1. TaGeSe2 (space group P63/mmc, no. 194): SevenNet-l3i5 (machine-learned potential) E_form -0.46 eV atom⁻¹
2. In5PSb4 (space group Cmmm, no. 65): MS-PBEl (remark: doubtful: it includes the strain energy of another functional's geometry) E_form 0.14 eV atom⁻¹
3. Sc3Se2S (space group Immm): MS-B86bl density of electronic states g(E) within roughly 0.2 eV on either side of the Fermi level 0.506 states/eV per atom
4. V2NbSb (space group Ama2, no. 40): r2SCAN meta-GGA density of electronic states g(E) within roughly 0.2 eV on either side of the Fermi level 0.538 states/eV per atom, G_H 82.86 GPa, Hill-averaged Young's modulus 215.6 GPa, Poisson's ratio (Hill) 0.301, longitudinal sound velocity v_l (polycrystalline) 5.969 km/s, polycrystalline transverse sound velocity 3.184 km/s
5. AtIBr2 (space group Cmc21, no. 36): TASK hole effective mass (harmonic mean over directions) 1.890 m0
6. Pd2ZrMg (space group P63/mmc, no. 194): PET-MAD-S 1.6 (machine-learned potential) bulk modulus K 111 GPa
7. Al2Ta4CN (space group P312, no. 149): r2SCAN meta-GGA volume 14.0 Å3/atom
8. TaCo3B2 (space group P6/mmm): DFT (PBEsol) density of electronic states g(E) within roughly 0.2 eV on either side of the Fermi level 0.495 states/eV per atom, G_H 177.3 GPa, Hill-averaged Young's modulus 445.9 GPa, C11 531.3 GPa, C12 144.5 GPa, C13 233.6 GPa
9. CuAg4Cl5 (space group R3m, no. 160), +1.6% biaxial strain in the (0001) plane: PET-MAD-S 1.6 (machine-learned potential) volume 25.0 Å3/atom
10. BiLa4As2Te (space group P2/m, no. 10): DFT (PBEsol) (remark: without LO-TO splitting) highest-frequency Γ mode without LO–TO splitting 162 1/cm
11. Zn2AgHf (space group Fm-3m, no. 225): WC minimum optical phonon frequency ω_min at the Γ point (imaginary modes negative) 113.4 1/cm, reflectivity at 589 nm 47.73 %, real refractive index (589 nm) 2.798, extinction coefficient k at 589 nm 2.644, real refractive index (193 nm) 1.563, extinction coefficient k at 193 nm 2.336
12. C5H6N2O5 (space group P-1), +2.4% biaxial strain in the (001) plane, other dimensions held: r2SCAN+D3(BJ) hole effective mass (harmonic mean over directions) 2.318 m0, strain energy per atom 1.489 meV per atom, mean in-plane stress σ_∥ (positive = tensile) 1.042 GPa
13. SnAl2BaO6 (space group P4/mmm, no. 123): rSCAN E_form -2.52 eV atom⁻¹
14. Sn2ScNaO6 (space group P4/mmm, no. 123): r2SCAN+rVV10 hole effective mass (harmonic mean over directions) 1.527 m0
15. C4H10N4S2 (space group P21/c): r2SCAN+D3(BJ) volume 9.7 Å3/atom
16. Pt2Si3 (space group P63/mmc, no. 194), +1% uniaxial strain along [11-20], other dimensions held: WC calculated energy gap 0.00 eV